Simulation summary

compound  symmetry  system  functional  remark  static dielectric constant  experimental value
rhombohedral Be3ZnS2Se2  #160  -4.5% biaxial strain in the (0001) plane  PBEsol  -  8.1  -
Ba3SiSeS3O  R3m  -  r2SCAN  -  12.9  -
tetragonal Rb2PdH4  #136  -  r2SCAN  -  5.5  -
Be2Zn2Te3S  Cm  -  PBEsol  -  10.6  -
KTlSSe  I212121  -  r2SCAN  doubtful  14.9  -
monoclinic RbAg2AuS2  #12  +1.6% biaxial strain in the (010) plane  PBEsol  -  9.3  -
trigonal Li2SiF6  #162  on the lattice of Li2TiF6  PBEsol  doubtful: two programs disagree under PBEsol  14.8  -
cubic BP  -  +2% uniaxial strain along [110]  r2SCAN  -  8.8  unstrained BP (cubic, F-43m): static permittivity 11 (298 K)
MgInAlTe4  I-4  +2% uniaxial strain along [100], other dimensions held  r2SCAN  -  9.4  -
tetragonal Hf2N2S  #139  -  r2SCAN  -  14.3  -
orthorhombic AgCu2PS4  #31  +0.8% biaxial strain in the (001) plane  r2SCAN  -  9.7  -
tetragonal ZrTiGe2O8  #82  -  r2SCAN  -  23.5  -